{"compound": "a-Al₂O₃/a-In₃GaZn₂O₈ stack", "system": "In atom (bonded to 4 O at 2.04 to 2.12 Å; 3.6 Å from the defect's centre; 4.9 Å into the amorphous In3GaZn2O8 from the interface) at an O vacancy with added 2 H (charge +3; spin moment 1 μB; 1.9 Å into the amorphous In3GaZn2O8 from the interface) in a stack", "method": "HSE06 ΔSCF", "remark": "atoms' shifts narrowly missed their lab check; one small model of the interface; the mean of any spin-split line; includes a wider rearrangement of the stack; the passivant doesn't stay bonded at the defect", "In 3d binding energy shift with respect to the same atom without the defect [eV]": 1.37}
{"compound": "amorphous HfO2 on amorphous In3GaZn2O8", "system": "In atom (bonded to 6 O at 2.12 to 2.27 Å; 6.6 Å into the amorphous In3GaZn2O8 from the interface) in a stack", "method": "PBEsol ΔSCF on HSE06 geometries", "remark": "atoms' shifts narrowly missed their lab check; one small model of the interface", "EB − ⟨EB⟩ for In 3d (average taken inside the amorphous In₃GaZn₂O₈) [eV]": -0.37, "In 3d XPS shift (initial-state part, referenced to the average peak position inside the amorphous In₃GaZn₂O₈ film) [eV]": -0.39, "In 3d final-state shift vs. the mean BE inside the a-In₃GaZn₂O₈ layer [eV]": 0.02}
{"compound": "amorphous phase of In-Ga-Zn-O with 2:1:2 cation stoichiometry", "system": "In atom (neighbours O at 2.03, 2.14, 2.15 and 2.63 Å; H at 1.75 Å; nearest metal In at 2.99 Å; 1.75 Å from the defect) at an O vacancy holding one H (charge +1; as H on metal; the missing O was bonded to 2 In and 2 Zn; nearest metals In at 2.1 Å, In at 2.3 Å, Zn at 2.5 Å, Zn at 3.1 Å and In at 3.7 Å)", "method": "LAK ΔSCF on r²SCAN geometries", "remark": "not checked against measurements; a learned potential made the glass; without the cell's charged background, about 0.2 eV higher per unit of positive charge", "In 3d core-level binding energy shift relative to the In average in the defect-free film [eV]": -0.01}
{"compound": "amorphous phase of In-Ga-Zn-O with 5:1:3 cation stoichiometry", "system": "In atom (with a share of the trapped electrons; neighbours O at 2.15, 2.17, 2.19 and 2.36 Å; nearest metal In at 3.11 Å; 3.06 Å from the defect) at interstitial H (charge -1; as a hydroxyl; nearest metals Zn at 2.4 Å, In at 2.6 Å, In at 2.7 Å, In at 2.7 Å and In at 2.8 Å)", "method": "LAK ΔSCF on r²SCAN geometries", "remark": "not checked against measurements; a learned potential made the glass; it may ionize in a larger cell; metals trap two of the electrons, and in HSE06 such forms are almost never as stable as charge +1; without the cell's charged background, about 0.2 eV higher per unit of positive charge", "In 3d core-level binding energy shift relative to the In average in the defect-free film [eV]": -0.64}
{"compound": "underdense amorphous InGaZnO₄ of density 5.24 g/cm³", "system": "In atom (with a share of the trapped electrons; neighbours O at 2.11, 2.12 and 2.18 Å; nearest metal In at 2.67 Å; 2.66 Å from the defect) at interstitial H (charge -1; as a hydroxyl; nearest metals Ga at 2.6 Å, In at 2.7 Å, In at 2.7 Å, In at 2.9 Å and Zn at 3.0 Å)", "method": "HSE06 ΔSCF on r²SCAN geometries", "remark": "not checked against measurements; a learned potential made the glass; metals trap two of the electrons, and in HSE06 such forms are almost never as stable as charge +1; includes a lasting rearrangement of the glass; without the cell's charged background, about 0.2 eV higher per unit of positive charge", "In 3d core-level binding energy shift relative to the In average in the defect-free film [eV]": -0.17}
{"compound": "amorphous ternary oxide containing indium and zinc in a mole ratio of 1 to 1", "system": "In atom (neighbours O at 2.11, 2.11, 2.18 and 2.20 Å; H at 1.86 Å; nearest metal Zn at 3.03 Å; 1.86 Å from the defect) at an O vacancy holding one H (charge +1; as H on metal; the missing O was bonded to 2 In and 1 Zn; nearest metals Zn at 1.9 Å, In at 1.9 Å, In at 2.1 Å, Zn at 3.4 Å and Zn at 3.5 Å)", "method": "HSE06 ΔSCF on r²SCAN geometries", "remark": "not checked against measurements; a learned potential made the glass; without the cell's charged background, about 0.2 eV higher per unit of positive charge", "In 3d core-level binding energy shift relative to the In average in the defect-free film [eV]": 0.37}
{"compound": "amorphous phase of In-Ga-Zn-O with 3:1:2 cation stoichiometry", "system": "In atom (with a share of the trapped electrons; neighbours O at 2.22, 2.25, 2.28 and 2.35 Å; nearest metal In at 3.03 Å; 1.52 Å from the defect) at an O vacancy (charge 0; the missing O was bonded to 2 In and 1 Ga; nearest metals In at 1.5 Å, In at 1.6 Å, Ga at 2.9 Å, Ga at 3.1 Å and In at 3.4 Å)", "method": "r²SCAN ΔSCF", "remark": "not checked against measurements; a learned potential made the glass; it may ionize in a larger cell; includes a lasting rearrangement of the glass", "In 3d core-level binding energy shift relative to the In average in the defect-free film [eV]": -0.38}
{"compound": "a-HfO₂/a-InGaZnO₄ stack", "system": "In atom (bonded to 5 O at 2.19 to 2.35 Å and 1 Ga at 2.96 Å; 1.9 Å from the defect's centre; 4.7 Å into the amorphous InGaZnO4 from the interface) at an O vacancy (charge 0; 6.5 Å into the amorphous InGaZnO4 from the interface) in a stack", "method": "PBEsol ΔSCF on HSE06 geometries", "remark": "atoms' shifts narrowly missed their lab check; one small model of the interface", "In 3d binding energy shift with respect to the same atom without the defect [eV]": 0.06, "In 3d core-level shift in the initial-state approximation, with respect to the same atom in the absence of the defect [eV]": 0.47, "contribution of final-state screening to the indium 3d XPS shift compared with the same atom without the defect [eV]": -0.41}
{"compound": "amorphous phase of In-Ga-Zn-O with 1:1:2 cation stoichiometry", "system": "In atom (neighbours O at 2.06, 2.10, 2.28 and 2.33 Å; H at 1.72 Å; nearest metal Zn at 3.06 Å; 1.72 Å from the defect) at an O vacancy holding two H (charge +2; as one H on metal and a hydroxyl; the missing O was bonded to 2 In and 2 Zn; nearest metals In at 2.0 Å, Zn at 2.5 Å, In at 2.8 Å, Zn at 3.1 Å and Zn at 3.5 Å)", "method": "LAK ΔSCF on r²SCAN geometries", "remark": "not checked against measurements; a learned potential made the glass; without the cell's charged background, about 0.2 eV higher per unit of positive charge", "In 3d core-level binding energy shift relative to the In average in the defect-free film [eV]": 0.24}
{"compound": "amorphous phase of In-Ga-Zn-O with 2:1:1 cation stoichiometry", "system": "In atom (with a share of the trapped electrons; neighbours O at 2.07, 2.10 and 2.11 Å; nearest metal In at 2.86 Å; 4.0 Å from the defect) at an O vacancy holding one H (charge -1; as H on metal; the missing O was bonded to 1 In and 2 Ga; nearest metals Ga at 1.9 Å, In at 2.0 Å, Ga at 2.7 Å, Zn at 3.1 Å and Zn at 3.3 Å)", "method": "HSE06 ΔSCF on r²SCAN geometries", "remark": "not checked against measurements; a learned potential made the glass; it may ionize in a larger cell; metals trap two of the electrons, and in HSE06 such forms are almost never as stable as charge +1; without the cell's charged background, about 0.2 eV higher per unit of positive charge", "In 3d core-level binding energy shift relative to the In average in the defect-free film [eV]": -0.56}
{"compound": "amorphous ternary oxide containing indium and zinc in a mole ratio of 5 to 1", "system": "In atom (with a share of the trapped electrons; neighbours O at 2.13, 2.28 and 2.31 Å; nearest metal In at 3.19 Å; 3.54 Å from the defect) at interstitial H (charge -1; as a hydroxyl; nearest metals Zn at 2.4 Å, Zn at 2.5 Å, In at 2.7 Å, In at 2.7 Å and In at 3.5 Å)", "method": "r²SCAN ΔSCF", "remark": "not checked against measurements; a learned potential made the glass; it may ionize in a larger cell; metals trap two of the electrons, and in HSE06 such forms are almost never as stable as charge +1; includes a lasting rearrangement of the glass; without the cell's charged background, about 0.2 eV higher per unit of positive charge", "In 3d core-level binding energy shift relative to the In average in the defect-free film [eV]": -0.43}
{"compound": "amorphous In-Ga-Zn oxide (In:Ga:Zn = 10:1:1)", "system": "metal with a share of the trapped electrons at interstitial H (charge -1; with two electrons trapped on metals)", "method": "HSE06 ΔSCF on r²SCAN geometries", "remark": "not checked against measurements; a learned potential made the glass; without the cell's charged background, about 0.2 eV higher per unit of positive charge; most sites may ionize in a larger cell; some sites aren't minima in HSE06; most sites include a lasting rearrangement of the glass; most sites are probably less stable than at charge +1", "mean In 3d core-level binding-energy shift over 23 In sites (relative to the In mean in the defect-free film) [eV]": -0.43, "min. ΔBE(In 3d) (23 In sites, vs. mean In BE of the defect-free film) [eV]": -1.05, "In 3d core-level binding energy shift relative to the In average in the defect-free film (maximum over 23 sites where the atom is In) [eV]": -0.07, "In 3d core-level shift (CLS) averaged over the 7 sites with 3 O as bonded neighbours and referenced to the mean In binding energy in the defect-free film [eV]": -0.54, "In 3d core-level shift (CLS) averaged over the 14 sites with 4 O as bonded neighbours and referenced to the mean In binding energy in the defect-free film [eV]": -0.34}
{"compound": "amorphous phase of In-Ga-Zn-O with 4:1:1 cation stoichiometry", "system": "In atom (neighbours O at 2.11, 2.11, 2.20, 2.21, 2.27 and 2.38 Å; nearest metal In at 3.30 Å; 2.59 Å from the defect) at interstitial H (charge +1; as a hydroxyl; nearest metals In at 2.3 Å, In at 2.6 Å, Zn at 2.6 Å, In at 2.6 Å and In at 2.8 Å)", "method": "r²SCAN ΔSCF", "remark": "not checked against measurements; a learned potential made the glass; without the cell's charged background, about 0.2 eV higher per unit of positive charge", "In 3d core-level binding energy shift relative to the In average in the defect-free film [eV]": -0.21}
{"compound": "non-crystalline In₂O₃", "system": "metal with a share of the trapped electrons at an O vacancy (charge 0)", "method": "LAK ΔSCF on r²SCAN geometries", "remark": "not checked against measurements; a learned potential made the glass; most sites may ionize in a larger cell; some sites aren't minima in HSE06; some sites include a lasting rearrangement of the glass", "In 3d core-level shift (CLS) averaged over the 6 sites with 5 O as bonded neighbours and referenced to the mean In binding energy in the defect-free film [eV]": -0.23}
{"compound": "amorphous phase of In-Ga-Zn-O with 3:1:1 cation stoichiometry", "system": "In atom (with a share of the trapped electrons; neighbours O at 2.08, 2.14, 2.23 and 2.28 Å; nearest metal In at 2.76 Å; 2.11 Å from the defect) at an O vacancy holding one H (charge -1; as H on metal; the missing O was bonded to 2 In and 1 Zn; nearest metals In at 1.6 Å, In at 2.1 Å, In at 2.2 Å, Zn at 2.6 Å and Zn at 3.1 Å)", "method": "r²SCAN ΔSCF", "remark": "not checked against measurements; a learned potential made the glass; it may ionize in a larger cell; metals trap two of the electrons, and in HSE06 such forms are almost never as stable as charge +1; without the cell's charged background, about 0.2 eV higher per unit of positive charge", "In 3d core-level binding energy shift relative to the In average in the defect-free film [eV]": -0.40}
{"compound": "amorphous ternary oxide containing indium and gallium in a mole ratio of 3 to 1", "system": "In atom (with a share of the trapped electrons; neighbours O at 2.10, 2.17, 2.20 and 2.47 Å; nearest metal In at 2.86 Å; 2.66 Å from the defect) at interstitial H (charge -1; as a hydroxyl; nearest metals Ga at 2.4 Å, Ga at 2.5 Å, In at 2.7 Å, Ga at 2.8 Å and In at 3.0 Å)", "method": "r²SCAN ΔSCF", "remark": "not checked against measurements; a learned potential made the glass; it may ionize in a larger cell; metals trap two of the electrons, and in HSE06 such forms are almost never as stable as charge +1; includes a lasting rearrangement of the glass; without the cell's charged background, about 0.2 eV higher per unit of positive charge", "In 3d core-level binding energy shift relative to the In average in the defect-free film [eV]": -0.48}